Calculated properties

InGaZnO<sub>4</sub> (IGZO) (space group P2/m, monoclinic), fluorine dopant on an oxygen site, row-ordered Ga/Zn, charge state +1, Cs symmetry / PBEsol at r2SCAN's lattice / bond length F-Zn (at the defect) 2.145 Å